compound; case; functional; remark; result
hydroxylated wurtzite ZnO(0001), with 5.6 bridging OH per nm²; reaction O-H* + Zr(NMe2)4 → O-Zr(NMe2)3* + HNMe2 (first ligand exchange), 1.08 nm² cell; r2SCAN+rVV10; "this method missed its lab check on barriers; other bonds change too; the polar slab has an unscreened field"; "energy barrier measured from the start of the path 0.16 eV; energy of the transition state above the separated reactants -2.72 eV; barrier for the back reaction of the adsorbed products 0.74 eV; E_a,overall incl. desorption (largest energy increase from any state to a later one) 0.36 eV"
N dangling bond (backed by two Si) with Se in place of the N near the interface of nitrided SiO2 on Si(001); z = 2.0 Å into amorphous SiO2, with z = 0 at interface 2; DFT (r2SCAN); "one site in one model; not checked against measurements"; passivation reaction energy (negative if exothermic) exchanging atoms with trigonal Se and N2 molecules (Fermi level at mid-gap of Si) 0.25 eV